Calculated properties

Ba3SrRu2O9 [C2/c], (111) surface | r2SCAN+rVV10 (remark: may be polar) | surface formation energy: 1.16 J/m²
Rb2 Te5 [#12] | r2SCAN+rVV10 | mass density: 4.94 g/cm³ | ΔE vs. competing phases: -19 meV/atom | crystal binding energy relative to isolated atoms: 2.67 eV/atom
Au3 In20 Se32 V1 [#8] | r2SCAN+rVV10 (remark: the magnetic order is undecided) | maximum local moment m$_{max}$: 2.33 μ_B | μ$_{0M}$: 0.02 T | spin polarization ratio at the Fermi energy (absolute value): 11 % | energy of the lowest non-ferromagnetic order relative to the ferromagnetic state: 4 meV per magnetic atom
Hf7 O16 Si1 [#1], $\mathrm{Si_{i}}$ defect | r²SCAN (remark: with the framework broken) | Si–host binding energy for a single guest atom: -4.17 eV